r²SCAN+U predicts that Mn2Pt2O7 [Fd-3m] has a bulk modulus of 184 GPa.
DFT (r2SCAN) predicts that NaAgF4 [I4/mcm] has a mean electron mass of 3.20 electron masses.
r²SCAN+rVV10 gives C9H7BrN2O4 [P2_1] an elastic constant (C11) of 18.3 GPa, an elastic constant (C12) of 7.8 GPa, an elastic constant (C13) of 10.2 GPa, an elastic constant (C22) of 17.5 GPa, an elastic constant (C23) of 12.3 GPa and an elastic constant (C33) of 24.4 GPa.
DFT (r2SCAN) gives Y2Ni3AlSi4 [P-4m2] a permittivity at 633 nm (ε1) of 7.5 and a permittivity at 633 nm (ε2) of 17.
r²SCAN+rVV10 gives Cs6AlAs3 [P2_1/m] a band centre from the valence band top (filled shells, As 4p) of -0.92 eV.
DFT (r2SCAN) predicts that AcSnH [Cmcm] has a states at the Fermi level of 0.21 per eV per atom.
DFT (r2SCAN) predicts that Sc2ZrCo5B2 [P4/mbm] has a net moment of 0.0 μB per atom.
r²SCAN+rVV10 gives Li2USn3Se6 [C2/m] a theoretical band gap of 0.5 eV.